Relaxed structures from a DFT study of interstitial O near the interface of amorphous ZrO2 on amorphous Al2O3

They can include metastable forms and reference structures, such as a clean host or a free molecule. Learned potentials proposed many of the starting structures, and made any amorphous part.

A periodic cell (Al52O159Zr40), relaxed in r2SCAN:
251
Lattice="11 0 0 0 11 0 0 0 23.5601" pbc="T T T"
O 0.714 4.508 0.135
Al 3.307 7.132 0.08
Zr 0.035 6.559 0.177
Zr 4.638 2.254 0.428
Zr 1.112 9.46 0.37
O 9.61 3.102 0.502
O 3.757 5.406 0.543
O 2.309 0.143 0.57
O 7.067 7.227 0.558
Zr 8.128 1.788 0.803
O 10.073 8.289 1.043
Zr 8.015 8.921 1.04
Zr 4.471 9.986 1.05
O 1.661 7.555 1.284
O 4.376 7.776 1.428
O 8.6 10.934 1.385
O 7.441 4.974 1.611
O 0.845 1.945 1.655
O 6.303 9.824 1.768
Zr 5.367 5.809 1.893
O 4.334 1.065 1.994
O 5.004 3.671 2.019
O 10.215 5.866 2.118
Zr 10.993 3.808 2.155
O 0.743 9.819 2.384
O 6.945 1.61 2.554
O 3.318 9.867 2.727
Zr 2.072 0.602 2.761
O 1.621 4.338 3.048
Zr 10.611 8.095 3.054
O 8.483 8.952 3.116
Zr 2.959 7.938 3.288
Zr 8.296 5.359 3.416
O 3.927 6.152 3.38
O 6.642 6.704 3.403
Zr 7.408 10.793 3.466
Zr 5.185 2.378 3.594
O 9.495 3.609 3.576
O 1.216 7.097 3.943
O 3.275 1.624 4.099
O 9.078 0.758 4.18
O 6.953 3.943 4.24
O 9.383 6.98 4.404
O 0.973 0.75 4.467
O 6.03 9.574 4.473
Zr 2.677 4.969 4.59
O 4.417 3.899 4.733
Zr 7.443 7.971 4.904
Zr 8.348 2.516 5.029
O 10.878 8.992 4.979
O 6.516 1.435 5.102
O 3.409 8.398 5.216
Zr 10.388 10.864 5.532
O 1.784 3.4 5.623
O 7.532 6.009 5.737
O 8.441 9.723 5.655
Zr 2.335 1.423 5.971
Zr 5.845 4.775 6.011
Zr 10.931 7.15 6.032
O 1.625 5.922 6.149
Zr 4.761 9.503 6.192
O 4.168 0.481 6.255
O 10.014 1.981 6.301
O 10.2 5.188 6.28
O 4.209 5.977 6.41
O 7.712 3.481 6.742
O 6.495 8.367 6.696
O 1.285 10.887 6.784
Zr 0.749 4.156 7.203
O 4.87 3.369 7.271
Zr 5.698 1.509 7.544
O 1.093 8.088 7.456
Zr 8.517 5.26 7.578
Zr 2.936 6.957 7.612
Zr 7.779 9.791 7.601
O 9.897 10.516 7.595
O 7.742 0.898 7.734
O 9.393 7.281 7.709
O 1.582 2.372 7.907
O 5.788 10.426 7.949
O 6.463 5.378 8.004
O 3.732 8.803 8.021
Zr 9.528 1.696 8.284
O 10.045 3.785 8.447
Zr 0.717 9.877 8.442
O 1.624 5.453 8.547
O 3.929 1.085 8.777
Zr 5.154 4.382 9.138
O 6.098 2.525 9.339
O 4.036 6.158 9.417
O 10.983 0.808 9.531
O 8.368 9.325 9.487
Zr 4.301 10.225 9.635
O 8.577 5.538 9.652
Zr 2.19 1.784 9.773
O 2.138 10.474 9.787
Zr 9.427 7.459 9.903
O 3.273 3.612 9.992
O 0.034 8.744 10.056
O 8.948 2.276 10.205
O 5.706 8.606 10.17
Zr 2.074 5.337 10.502
O 2.258 7.377 10.564
O 5.893 0.14 10.67
O 0.786 3.688 10.656
Zr 9.649 4.129 10.72
O 10.719 6.114 11.023
Zr 4.409 7.415 11.102
Zr 5.431 2.133 11.23
O 5.659 4.294 11.155
Zr 7.229 9.684 11.179
O 3.621 1.245 11.318
Zr 10.183 0.878 11.475
O 8.249 7.762 11.492
O 3.614 9.256 11.476
Zr 1.493 8.985 11.609
O 1.27 1.434 11.795
O 8.304 0.264 12.002
O 3.389 5.747 12.254
O 10.899 10.119 12.318
O 10.21 2.701 12.392
Al 0.915 3.171 12.401
O 5.86 6.663 12.392
O 9.132 4.904 12.68
O 6.638 1.96 12.83
Al 5.175 4.985 12.822
Al 2.744 1.089 12.871
Al 10.503 6.225 12.871
O 0.962 7.443 13.028
Al 7.401 7.38 13.086
O 6.872 9.142 13.13
O 4.65 3.121 13.179
O 0.885 4.859 13.176
O 2.067 10.378 13.428
Al 8.102 1.166 13.628
O 2.276 2.807 13.57
Al 2.424 6.555 13.668
O 4.235 0.53 13.757
O 9.023 6.995 13.913
O 9.801 0.647 13.979
O 6.614 4.529 14.017
O 3.473 8.03 14.05
Al 0.301 10.616 14.086
Al 5.509 1.64 14.245
Al 8.334 4.352 14.192
Al 3.579 9.929 14.409
O 4.51 5.593 14.543
O 8.595 2.669 14.556
O 6.877 0.424 14.733
Al 6.771 9.637 14.844
Al 1.6 4.074 14.868
O 6.668 7.344 14.9
O 0.906 1.195 15.03
Al 10.243 2.079 15.101
Al 4.841 7.353 15.052
O 2.051 5.798 15.26
O 10.88 3.805 15.43
Al 5.484 4.401 15.398
O 5.077 9.392 15.402
O 10.871 9.61 15.455
O 5.292 2.636 15.735
Al 8.352 7.267 15.757
O 8.223 9.178 15.78
O 8.508 5.144 15.86
O 3.106 10.797 15.938
Al 2.228 1.32 16.211
O 2.436 3.164 16.175
O 10.069 7.018 16.384
O 9.771 1.195 16.567
Al 10.319 5.17 16.578
Al 9.324 10.383 16.558
O 4.255 7.135 16.733
Al 0.09 8.407 16.731
Al 2.424 6.244 16.992
O 5.89 4.879 17.076
Al 4.349 10.212 17.148
O 1.671 7.877 17.366
Al 5.618 2.24 17.465
Al 7.689 4.819 17.499
O 0.813 5.453 17.512
O 7.463 6.97 17.525
O 7.316 2.866 17.61
O 5.402 0.545 17.745
O 8.036 0.011 17.772
Al 8.6 1.675 17.762
Al 5.675 7.439 17.801
O 10.33 9.631 17.841
O 2.532 1.505 17.921
Al 2.572 3.343 17.976
O 5.552 9.155 18.004
O 9.607 4.428 18.091
O 3.235 5.096 18.127
O 2.998 10.029 18.381
O 4.47 3.079 18.616
Al 4.952 4.897 18.661
Al 6.733 10.305 18.725
Al 2.152 8.626 18.896
O 1.157 3.495 19.114
Al 0.184 5.02 19.196
O 9.212 2.05 19.346
O 7.639 5.13 19.282
O 5.366 6.546 19.276
Al 2.692 0.472 19.436
Al 8.011 7.012 19.387
Al 10.686 10.339 19.426
O 9.732 6.929 19.647
O 7.586 8.886 19.557
O 0.859 0.598 19.711
Al 8.807 3.831 19.765
O 0.714 8.976 19.863
O 1.126 6.222 20.165
O 3.076 7.882 20.161
O 6.685 0.398 20.257
Al 0.965 2.263 20.374
O 2.729 1.976 20.462
O 5.322 4.434 20.464
Al 3.958 3.19 20.599
Al 0.017 7.543 20.613
O 9.445 10.753 20.578
Al 8.25 1.248 20.686
O 10.247 4.256 20.726
O 3.741 10.614 20.745
O 7.796 3.009 20.999
Al 2.704 6.285 21.006
Al 5.756 6.103 21.138
O 7.269 7.027 21.117
Al 7.247 8.77 21.29
Al 5.27 0.274 21.442
O 2.962 4.503 21.351
Al 3.974 8.852 21.384
O 5.053 2.216 21.606
O 5.657 9.374 21.692
Al 6.373 3.465 21.831
O 4.345 6.939 21.925
O 0.427 2.402 22.083
O 0.075 8.067 22.317
Al 9.5 10.625 22.333
O 8.441 1.017 22.47
Al 10.336 3.86 22.537
O 6.434 5.088 22.545
O 8.364 9.291 22.57
O 1.96 6.35 22.662
O 9.408 5.512 22.948
O 3.112 8.916 23.038
Al 2.483 4.543 23.123
O 0.043 10.957 23.074
O 5.09 0.351 23.228
O 2.75 2.768 23.442
Al 1.252 1.529 23.483
O 6.574 2.728 23.498
Al 7.746 5.703 23.542

A periodic cell (Al52O159Zr40, charge +2), relaxed in r2SCAN:
251
Lattice="11 0 0 0 11 0 0 0 23.5601" pbc="T T T"
O 0.703 4.512 0.108
Zr 0.01 6.54 0.18
Zr 1.115 9.473 0.296
Zr 4.605 2.23 0.412
O 2.318 0.141 0.515
O 9.597 3.086 0.51
O 3.826 5.369 0.504
O 6.946 7.184 0.531
Zr 8.101 1.787 0.786
O 9.874 8.164 1.004
Zr 7.923 8.867 1.031
Zr 4.41 9.994 1.044
O 1.37 7.642 1.444
O 4.304 7.744 1.443
O 8.509 10.906 1.389
O 0.835 1.912 1.631
O 7.445 4.937 1.567
O 6.22 9.779 1.786
Zr 5.396 5.739 1.885
O 4.31 1.022 1.986
O 4.997 3.623 2.019
Zr 10.991 3.772 2.136
O 10.188 5.745 2.084
O 0.585 9.957 2.255
O 6.951 1.607 2.567
Zr 2.019 0.583 2.747
O 3.198 9.81 2.707
Zr 10.639 8.175 2.915
O 1.654 4.276 3.002
O 8.464 8.955 3.102
Zr 8.347 5.322 3.346
Zr 2.966 7.858 3.259
O 3.944 6.085 3.368
O 6.678 6.654 3.373
Zr 7.402 10.767 3.384
Zr 5.191 2.318 3.572
O 9.536 3.564 3.608
O 1.188 7.056 3.928
O 3.284 1.572 4.101
O 6.993 3.903 4.203
O 9.033 0.659 4.264
O 9.432 6.964 4.317
O 0.99 0.715 4.504
Zr 2.723 4.844 4.545
O 6.089 9.569 4.476
O 4.458 3.829 4.706
O 10.973 9.035 4.824
Zr 7.487 7.919 4.869
Zr 8.377 2.486 5.037
O 6.507 1.439 5.157
O 3.435 8.275 5.202
Zr 10.403 10.8 5.537
O 1.781 3.328 5.628
O 7.569 5.971 5.724
Zr 0.083 7.118 5.747
O 8.57 9.491 5.768
Zr 2.396 1.385 5.963
Zr 5.898 4.698 5.953
O 1.663 5.825 6.047
Zr 4.813 9.411 6.135
O 4.233 0.386 6.258
O 10.075 1.971 6.3
O 10.199 5.361 6.429
O 4.21 5.835 6.411
O 6.469 8.251 6.643
O 7.731 3.476 6.715
O 1.452 10.782 6.794
O 4.933 3.178 7.147
Zr 0.695 4.092 7.177
O 1 8.018 7.349
Zr 5.86 1.331 7.366
Zr 2.912 6.882 7.488
O 7.879 0.705 7.64
Zr 8.456 5.291 7.591
O 10.056 10.395 7.593
Zr 7.908 9.469 7.674
O 1.528 2.29 7.916
O 8.931 7.465 7.94
O 3.665 8.762 7.941
O 5.875 10.284 7.948
O 6.388 5.303 7.987
Zr 9.612 1.551 8.266
O 9.995 3.736 8.444
Zr 0.894 9.824 8.378
O 1.546 5.449 8.456
O 3.963 0.924 8.865
Zr 5.098 4.128 8.965
O 6.182 2.335 9.181
O 3.902 6.242 9.358
Zr 4.351 9.995 9.506
O 0.072 0.67 9.551
O 3.216 3.644 9.61
O 8.538 5.539 9.665
O 8.66 9.453 9.683
Zr 2.27 1.731 9.76
O 2.222 10.382 9.922
Zr 9.381 7.369 9.987
O 8.998 2.128 10.146
O 1.624 7.668 10.103
O 0.332 8.376 10.108
O 5.988 8.429 10.091
Zr 2.103 5.29 10.367
O 0.893 3.693 10.627
Zr 9.616 4.034 10.647
O 5.795 10.883 10.766
O 5.757 4.023 10.955
Zr 4.787 7.153 11.011
Zr 5.702 1.856 11.103
O 10.65 6.01 11.115
Zr 7.374 9.678 11.243
O 3.744 8.872 11.306
O 3.762 1.711 11.438
Zr 10.219 0.891 11.477
O 8.475 7.863 11.672
O 1.34 1.455 11.777
O 3.782 5.202 11.768
Zr 1.662 9.069 11.772
O 8.205 0.428 11.97
O 2.973 6.373 12.139
O 8.3 4.421 12.201
O 6.293 6.501 12.226
O 10.25 2.773 12.286
Al 6.575 4.733 12.301
O 10.984 10.123 12.295
Al 0.959 3.207 12.382
Al 2.807 1.299 12.907
Al 10.789 6.284 12.89
O 6.482 2.207 12.951
O 1.082 7.546 13.105
O 0.797 4.84 13.213
Al 7.59 7.354 13.188
O 6.987 9.115 13.195
O 2.165 10.508 13.396
Al 8.126 1.403 13.545
O 2.268 2.925 13.582
O 9.137 6.319 13.712
O 4.289 0.679 13.805
O 9.841 0.784 13.844
Al 2.672 6.728 13.955
O 6.62 4.65 14.074
Al 0.326 10.732 14.098
Al 8.415 4.585 14.191
O 3.51 8.287 14.191
Al 5.633 1.605 14.415
O 8.662 2.855 14.489
Al 3.629 10.091 14.478
O 4.341 5.939 14.571
O 7.033 0.526 14.721
Al 6.871 9.761 14.848
Al 1.543 4.119 14.868
O 6.776 7.315 14.918
O 0.866 1.232 15.088
Al 10.237 2.162 15.109
Al 4.92 7.597 15.181
Al 5.359 4.682 15.293
O 1.923 5.873 15.327
O 5.205 9.532 15.43
O 10.829 9.667 15.401
O 10.835 3.881 15.482
O 5.178 2.876 15.557
O 8.229 9.202 15.823
O 8.418 5.241 15.979
O 3.072 10.853 15.969
Al 8.2 7.333 16.102
Al 2.182 1.38 16.25
O 2.379 3.233 16.202
O 9.974 7.108 16.389
O 9.633 1.244 16.498
Al 10.222 5.214 16.634
Al 9.31 10.446 16.557
Al 0.046 8.481 16.697
O 4.334 7.374 16.832
O 5.811 4.924 17.051
Al 2.207 6.272 17.067
Al 4.327 10.353 17.217
Al 5.469 2.458 17.328
O 5.28 0.78 17.44
O 1.616 7.953 17.36
O 7.218 2.88 17.526
Al 7.608 4.688 17.506
O 0.667 5.544 17.597
Al 8.485 1.687 17.735
O 7.349 7.168 17.673
O 7.998 0.003 17.786
O 10.33 9.713 17.822
O 2.432 1.567 17.957
Al 2.493 3.41 18
Al 5.609 7.645 17.994
O 9.53 4.375 18.104
O 3.148 5.214 18.128
O 5.521 9.372 18.195
O 2.953 10.1 18.409
O 4.356 3.186 18.578
Al 4.866 5.001 18.637
Al 2.108 8.689 18.897
Al 6.882 10.252 18.881
O 1.108 3.574 19.15
O 9.107 2.052 19.313
Al 0.083 5.08 19.265
O 7.571 5.129 19.257
O 5.299 6.605 19.352
Al 8.005 6.962 19.446
Al 10.652 10.389 19.43
Al 2.629 0.531 19.465
O 9.737 6.836 19.657
O 7.66 8.851 19.662
O 0.807 0.645 19.752
Al 8.761 3.829 19.763
O 0.649 8.998 19.856
O 3.012 7.922 20.175
O 6.659 0.427 20.259
O 1.079 6.232 20.258
Al 0.926 2.325 20.385
O 5.292 4.435 20.434
O 2.686 2.025 20.483
Al 3.921 3.229 20.59
Al 10.979 7.569 20.627
O 9.398 10.772 20.576
Al 8.225 1.272 20.699
O 10.192 4.232 20.74
O 3.692 10.655 20.773
O 7.775 3.021 21.025
Al 2.662 6.317 21.029
Al 5.738 6.071 21.13
O 7.268 6.974 21.167
Al 5.239 0.294 21.435
O 2.94 4.546 21.368
Al 7.213 8.711 21.36
Al 3.937 8.908 21.353
O 5.008 2.223 21.599
O 5.63 9.376 21.652
Al 6.332 3.451 21.827
O 4.354 6.952 21.898
O 0.393 2.41 22.093
O 0.072 8.093 22.332
Al 9.464 10.615 22.33
O 8.412 1.01 22.477
Al 10.303 3.855 22.541
O 6.379 5.06 22.545
O 8.325 9.286 22.593
O 1.999 6.405 22.755
O 9.38 5.509 22.933
O 3.126 8.894 23.044
O 0.018 10.954 23.047
Al 2.478 4.549 23.135
O 5.09 0.335 23.224
O 2.728 2.775 23.442
Al 1.242 1.528 23.456
O 6.54 2.706 23.496
Al 7.711 5.696 23.496
Al 3.499 7.092 23.524

A periodic cell (Al52O159Zr40, charge +2), relaxed in r2SCAN:
251
Lattice="11 0 0 0 11 0 0 0 23.5601" pbc="T T T"
O 0.705 4.511 0.097
Zr 0.012 6.541 0.16
Zr 1.108 9.468 0.289
Zr 4.592 2.247 0.41
O 2.309 0.142 0.514
O 9.602 3.086 0.495
O 3.836 5.36 0.474
O 6.951 7.167 0.559
Zr 8.094 1.803 0.779
O 9.875 8.173 0.984
Zr 7.921 8.862 0.99
Zr 4.4 10 1.014
O 1.362 7.634 1.44
O 4.293 7.737 1.418
O 8.497 10.917 1.391
O 0.83 1.914 1.626
O 7.438 4.915 1.57
O 6.215 9.773 1.75
Zr 5.384 5.746 1.885
O 4.319 1.029 1.984
O 4.987 3.635 2.036
Zr 10.979 3.775 2.13
O 10.178 5.749 2.08
O 0.578 9.944 2.256
O 6.959 1.625 2.59
Zr 2.004 0.579 2.742
O 3.194 9.812 2.678
Zr 10.618 8.164 2.908
O 1.642 4.278 3
O 8.464 8.941 3.086
Zr 2.942 7.858 3.225
Zr 8.331 5.31 3.345
Zr 7.403 10.756 3.336
O 3.924 6.084 3.356
O 6.67 6.64 3.386
Zr 5.176 2.328 3.58
O 9.522 3.55 3.605
O 1.172 7.041 3.929
O 3.254 1.599 4.084
O 6.984 3.914 4.23
O 8.99 0.635 4.31
O 9.417 6.948 4.328
O 0.977 0.706 4.508
Zr 2.702 4.85 4.542
O 6.112 9.576 4.469
O 4.439 3.837 4.734
O 10.964 9.034 4.817
Zr 7.483 7.912 4.877
Zr 8.351 2.483 5.052
O 6.463 1.489 5.207
O 3.423 8.298 5.152
O 1.745 3.332 5.62
Zr 10.396 10.794 5.554
Zr 0.077 7.121 5.744
O 7.533 5.975 5.774
O 8.594 9.443 5.814
Zr 2.391 1.394 5.96
Zr 5.87 4.691 5.998
O 1.658 5.826 6.066
Zr 4.799 9.407 6.104
O 4.221 0.378 6.201
O 10.058 1.968 6.324
O 4.206 5.864 6.444
O 10.183 5.377 6.467
O 6.451 8.252 6.638
O 7.71 3.473 6.74
O 1.437 10.8 6.805
O 4.869 3.188 7.205
Zr 0.676 4.088 7.183
Zr 5.819 1.335 7.367
O 0.989 8.028 7.351
Zr 2.889 6.864 7.53
Zr 8.43 5.28 7.614
O 10.053 10.416 7.627
O 7.85 0.697 7.668
Zr 7.883 9.46 7.692
O 1.572 2.325 7.931
O 3.662 8.739 7.942
O 5.844 10.279 7.908
O 8.884 7.456 7.976
O 6.362 5.271 8.053
Zr 9.584 1.539 8.288
Zr 0.892 9.834 8.388
O 9.991 3.704 8.466
O 1.532 5.437 8.478
O 3.925 0.912 8.755
Zr 5.061 4.116 9.038
O 6.183 2.363 9.208
O 3.905 6.171 9.43
Zr 4.348 10.005 9.477
O 0.087 0.713 9.603
O 8.552 5.51 9.686
O 8.681 9.447 9.71
Zr 2.284 1.724 9.759
O 3.18 3.666 9.809
O 2.228 10.39 9.918
Zr 9.385 7.348 9.985
O 1.633 7.645 10.059
O 0.341 8.354 10.093
O 6.001 8.41 10.107
O 8.954 2.105 10.178
Zr 2.027 5.312 10.418
O 5.891 10.874 10.605
O 0.848 3.667 10.674
Zr 9.619 3.996 10.665
Zr 4.781 7.132 11.04
Zr 5.861 1.8 11.122
O 5.628 4.017 11.071
O 10.682 5.984 11.097
Zr 7.367 9.63 11.246
O 3.896 1.517 11.307
O 3.736 8.855 11.278
Zr 10.182 0.853 11.52
O 8.479 7.809 11.673
Zr 1.668 8.98 11.773
O 1.484 1.472 11.896
O 8.149 0.438 11.994
O 3.153 6.115 12.03
O 8.296 4.362 12.211
O 10.269 2.697 12.319
O 6.278 6.437 12.256
O 0.034 10.13 12.3
Al 0.971 3.151 12.412
Al 6.572 4.667 12.368
Al 3.031 0.908 12.73
Al 10.774 6.261 12.88
O 6.471 2.2 13.024
O 1.103 7.474 13.024
O 0.725 4.796 13.231
Al 7.594 7.301 13.189
O 7.003 9.064 13.197
O 2.236 10.354 13.403
O 4.586 0.236 13.511
Al 8.104 1.362 13.622
O 2.371 3.318 13.626
O 9.139 6.276 13.712
Al 2.802 6.572 13.767
O 9.814 0.717 13.875
O 3.158 2.16 14.032
O 6.651 4.576 14.137
O 3.653 8.134 14.074
Al 0.362 10.739 14.101
Al 8.443 4.551 14.25
Al 5.552 1.461 14.374
Al 3.761 9.917 14.432
O 8.684 2.818 14.519
O 4.379 5.765 14.578
O 7.014 0.468 14.773
O 6.802 7.258 14.913
Al 6.874 9.695 14.855
O 0.901 1.308 14.982
Al 1.445 4.313 14.96
Al 10.263 2.151 15.118
Al 4.954 7.431 15.168
Al 5.365 4.508 15.331
O 1.943 6.007 15.259
O 10.891 9.67 15.402
O 10.779 3.923 15.507
O 5.237 9.386 15.494
O 5.224 2.683 15.652
O 8.253 9.178 15.822
O 3.324 10.989 15.813
Al 2.388 1.552 15.964
O 8.43 5.239 16.017
Al 8.206 7.321 16.112
O 2.37 3.402 16.173
O 9.979 7.113 16.391
O 9.708 1.234 16.521
Al 9.32 10.438 16.565
Al 10.229 5.259 16.672
Al 0.073 8.473 16.69
O 4.265 7.242 16.805
Al 2.338 6.322 17.027
O 5.822 4.873 17.052
Al 4.343 10.348 17.192
Al 5.547 2.35 17.423
O 1.637 7.962 17.359
Al 7.604 4.698 17.53
O 0.742 5.558 17.543
O 7.275 2.871 17.57
O 5.42 0.657 17.715
O 7.312 7.152 17.652
O 8.028 0.026 17.782
O 2.549 1.596 17.757
Al 8.568 1.695 17.757
O 10.331 9.681 17.816
Al 2.51 3.42 17.961
Al 5.56 7.595 17.967
O 9.588 4.429 18.151
O 3.17 5.192 18.154
O 5.441 9.296 18.177
O 2.913 10.121 18.291
O 4.409 3.155 18.588
Al 4.885 4.961 18.642
Al 6.738 10.368 18.778
Al 2.108 8.719 18.882
O 1.118 3.549 19.1
Al 0.147 5.063 19.217
Al 2.638 0.577 19.311
O 9.159 2.083 19.34
O 7.586 5.156 19.268
O 5.288 6.575 19.336
Al 7.979 7.043 19.426
Al 10.658 10.398 19.401
O 0.819 0.677 19.613
O 7.571 8.938 19.591
O 9.701 6.955 19.651
Al 8.789 3.871 19.786
O 0.676 9.039 19.871
O 3.026 7.936 20.139
O 1.074 6.257 20.221
O 6.66 0.458 20.274
Al 0.922 2.313 20.344
O 2.691 2.029 20.386
O 5.3 4.434 20.445
Al 3.92 3.231 20.57
Al 10.979 7.599 20.608
O 9.429 10.795 20.572
Al 8.235 1.284 20.695
O 10.236 4.265 20.74
O 3.696 10.67 20.677
O 7.793 3.041 21.032
Al 2.667 6.323 20.99
Al 5.752 6.088 21.111
O 7.241 7.05 21.135
O 2.924 4.543 21.336
Al 7.186 8.795 21.292
Al 3.924 8.939 21.317
Al 5.214 0.322 21.412
O 4.993 2.241 21.601
O 5.601 9.411 21.675
Al 6.331 3.466 21.814
O 4.35 6.951 21.868
O 0.401 2.394 22.062
O 0.083 8.1 22.326
Al 9.467 10.624 22.319
O 8.418 1.021 22.479
Al 10.318 3.854 22.526
O 6.411 5.081 22.521
O 8.308 9.306 22.564
O 2 6.403 22.729
O 9.382 5.51 22.933
O 3.115 8.9 23.017
Al 2.476 4.552 23.106
O 0.013 10.957 23.052
O 5.045 0.36 23.206
Al 1.234 1.525 23.447
O 2.718 2.774 23.422
O 6.531 2.72 23.493
Al 7.72 5.685 23.51
Al 3.507 7.088 23.486
